A surface Ir atom (bonded to 9 Ir, and to N of the adsorbate; 1.2 Å below the adsorbate-free surface's top heavy atom) beside intact adsorbed N2H4 on Ir(111) with a quarter monolayer of O adsorbed at fcc hollows in a (2×2) pattern (at a coverage of 0.98/nm²) was studied in r²SCAN ΔSCF on r²SCAN+rVV10 geometries, where its iridium 4f7/2 electron binding energy below the Fermi level after calibration against a single experimental peak equals 60.55 eV, its ΔBE(Ir 4f7/2) vs. the substrate peak equals -0.26 eV, its Ir 4f7/2 XPS shift due to initial-state effects, measured from the substrate's own peak equals -0.40 eV and its final-state contribution to the Ir 4f7/2 core-level shift relative to the substrate peak equals 0.14 eV.